Calculated properties

CoV (space group Pm-3m), +1% uniaxial strain along [110]; LAK; net spin moment 1.0 μB per atom
Co3Pt2 (space group P-3m1); BEEF-vdW; net spin moment 1.1 μB per atom
BiGa2FeO6 (space group R3), on the lattice of BiIn2FeO6; PBEsol+SOC; net spin moment 0.5 μB per atom
Fe2AlGe (space group Fmm2); vdW-DF2; net spin moment 0.0 μB per atom
CoNi2Ga (space group P4/mmm), -1% biaxial strain in the (001) plane; r2SCAN; net spin moment 0.5 μB per atom
Zr2Nb3CrN6 (space group P3m1), spins alternating (10-10) planes; PBEsol; net spin moment 0.0 μB per atom
SrMnBi2 (space group I-4m2), at 6 GPa; PBEsol; net spin moment 0.0 μB per atom
CoAl6 (space group R-3m), AFM, alternating (0001) planes; r2SCAN; net spin moment 0.0 μB per atom